DFT results

Within the mean of r²SCAN and BEEF-vdW, oxygen on a monolayer of Ag on Au on Ag(111) at +2% strain is found to have an adsorption energy of oxygen at a coverage of 1/4 ML of -0.549 eV, a ν⊥(O) at 1/4 ML of 348 cm⁻¹ and an energy change ΔE for reversing the order of the top two layers beneath an oxygen adlayer of 0.11 eV atom⁻¹.
adsorbed oxygen on a single-layer Ir skin on Ta(110) was studied in PET-MAD (a learned potential), where its adsorption energy of oxygen at a coverage of 1/4 ML equals -3.11 eV, its energy of adsorption of additional oxygen from 1/4 up to 1/2 monolayer coverage equals -2.32 eV, its O adsorption energy (θ = 1/2 → 1 ML) equals -1.46 eV and its ν⊥(O) at 1/4 ML equals 251 cm⁻¹.
adsorbed oxygen on a single-layer Be skin on Co(0001) was studied in PET-MAD (a learned potential), where its adsorption energy of oxygen at a coverage of 1/4 ML equals -5.50 eV, its energy of adsorption of additional oxygen from 1/4 up to 1/2 monolayer coverage equals -5.58 eV, its O adsorption energy (θ = 1/2 → 1 ML) equals -4.75 eV and its ν⊥(O) at 1/4 ML equals 497 cm⁻¹.
Within PET-MAD (a learned potential), atomic oxygen on the Pb–Pb–Tl(0001) surface is found to have an adsorption energy of oxygen at a coverage of 1/4 ML of -2.48 eV, an energy of adsorption of additional oxygen from 1/4 up to 1/2 monolayer coverage of -2.54 eV, an O adsorption energy (θ = 1/2 → 1 ML) of -2.81 eV and a ν⊥(O) at 1/4 ML of 294 cm⁻¹.